Calculated properties

LuSc3Ga2Al2O12 (No. 146) (+1.2% [0001] uniaxial strain) was studied in r²SCANh (remark: doubtful: it includes the strain energy of another functional's geometry), where its energy relative to the unstrained cell equals 4.012 meV/atom.

In2Te5 (I4/m) (+0.75% uniaxial strain along [001]) was studied in DFT-PBEsol, where its energy relative to the unstrained cell equals 0.288 meV/atom and its uniaxial stress, positive in tension equals 0.378 GPa.

Within DFT-PBE, rhombohedral cesium germanium chloride (biaxial ε∥ = -1.5%, (0001) plane) is found to have an energy relative to the unstrained cell of 0.919 meV/atom and a mean in-plane stress, positive in tension of -0.246 GPa.

Within DFT (r2SCAN), cubic SrF2 (Fm-3m) (+1% biaxial strain in the (110) plane, other dimensions held) is found to have an energy relative to the unstrained cell of 1.730 meV/atom and a mean in-plane stress, positive in tension of 1.628 GPa.

Within MACE-MPA-0 (machine-learned potential), Cu2OSe (No. 115) (+2.25% shear deformation between [100] and [001]) is found to have an energy relative to the unstrained cell of 0.085 meV/atom and a shear stress of 0.079 GPa.

Within PET-OMat-S (machine-learned potential), ordered Hf0.5Zr0.5NbN2 (No. 25) ((001) in-plane biaxial strain of +2%, no out-of-plane cell relaxation) is found to have an energy relative to the unstrained cell of 17.70 meV/atom and a mean in-plane stress, positive in tension of 11.75 GPa.

Within SevenNet-0+D3(BJ) (machine-learned potential), CuSe2O5 (copper diselenite) (No. 15) (biaxial ε∥ = -1.5%, (010) plane) (remark: not the ground state) is found to have an energy relative to the unstrained cell of 0.717 meV/atom and a mean in-plane stress, positive in tension of -0.581 GPa.

Within GFN1-xTB (tight binding), SiGe (R-3m) (+1% biaxial strain in the (0001) plane) is found to have an energy relative to the unstrained cell of 2.266 meV/atom and a mean in-plane stress, positive in tension of 1.540 GPa.

Within DFT-PBE, ordered ScIn0.5Ga0.5O3 (No. 8) (under uniaxial strain of +1.5% in the [010] direction, other dimensions fixed) is found to have an energy relative to the unstrained cell of 1.792 meV/atom and a uniaxial stress, positive in tension of 3.054 GPa.

anatase-type zirconia (No. 141) (biaxial ε∥ = -1%, (110) plane) was studied in PET-MAD-S 1.6+D3(BJ) (machine-learned potential), where its energy relative to the unstrained cell equals 1.365 meV/atom and its mean in-plane stress, positive in tension equals -1.550 GPa.

delta-TiCu (+2.4% [100] uniaxial strain) was studied in PET-OMat-S (machine-learned potential), where its energy relative to the unstrained cell equals -2.216 meV/atom and its uniaxial stress, positive in tension equals -1.234 GPa.

Within PET-OMAD-S (machine-learned potential), La2O2Se (lanthanum oxyselenide) (No. 164) (biaxial ε∥ = +1%, (10-10) plane) is found to have an energy relative to the unstrained cell of 1.510 meV/atom and a mean in-plane stress, positive in tension of 1.228 GPa.

cubic perovskite SrCoO3 (Pm-3m) (-3% biaxial strain in the (001) plane, other dimensions held) was studied in MACE-MPA-0 (machine-learned potential), where its energy relative to the unstrained cell equals 16.05 meV/atom and its mean in-plane stress, positive in tension equals -7.926 GPa.

ordered SrZr0.5Ti0.5O3 (No. 87) (biaxial ε∥ = +0.75%, (100) plane) was studied in rigid-ion Morse (force field), where its energy relative to the unstrained cell equals 1.455 meV/atom and its mean in-plane stress, positive in tension equals 2.351 GPa.

Within MEAM (force field), MoPt (No. 187) (biaxial ε∥ = -1%, (0001) plane) is found to have an energy relative to the unstrained cell of 6.063 meV/atom and a mean in-plane stress, positive in tension of -6.388 GPa.

Within PET-OMat-S (machine-learned potential), β-quartz silica (biaxial ε∥ = +2%, (0001) plane) is found to have an energy relative to the unstrained cell of 5.180 meV/atom and a mean in-plane stress, positive in tension of 2.923 GPa.

Within PET-MAD-S 1.6 (machine-learned potential), Hf2S3O (No. 4) (biaxial ε∥ = -1.2%, (001) plane) is found to have an energy relative to the unstrained cell of 3.215 meV/atom and a mean in-plane stress, positive in tension of -2.342 GPa.

zinc-blende CdTe (F-43m) (+1% biaxial strain in the (110) plane, other dimensions held) was studied in TPSS, where its energy relative to the unstrained cell equals 1.784 meV/atom and its mean in-plane stress, positive in tension equals 0.784 GPa.

Within PET-OMAD-S (machine-learned potential), Sn5Ge (F222) (-1% biaxial strain in the (001) plane) is found to have an energy relative to the unstrained cell of 1.377 meV/atom and a mean in-plane stress, positive in tension of -0.836 GPa.

HfSSe (No. 156) (-1.5% [1-100] uniaxial strain) was studied in PBE+D3(BJ), where its energy relative to the unstrained cell equals 2.112 meV/atom and its uniaxial stress, positive in tension equals -1.915 GPa.

hexagonal lithium phosphide (No. 194) ((0001) in-plane biaxial strain of +3%, no out-of-plane cell relaxation) was studied in CHGNet 0.3.0 (machine-learned potential), where its energy relative to the unstrained cell equals 8.320 meV/atom and its mean in-plane stress, positive in tension equals 3.000 GPa.

SrZn2Ge2 (I4/mmm) (+1% uniaxial strain along [100]) was studied in SevenNet-l3i5 (machine-learned potential), where its energy relative to the unstrained cell equals 0.304 meV/atom and its uniaxial stress, positive in tension equals 0.459 GPa.

ordered Ge0.125Si0.875 (No. 160) (biaxial ε∥ = +0.8%, (0001) plane) was studied in Tersoff (force field), where its energy relative to the unstrained cell equals 1.794 meV/atom and its mean in-plane stress, positive in tension equals 1.697 GPa.

Within DFT-PBE, ordered GaP0.6As0.4 (No. 160) (biaxial ε∥ = -1.5%, (0001) plane) is found to have an energy relative to the unstrained cell of 5.545 meV/atom and a mean in-plane stress, positive in tension of -2.648 GPa.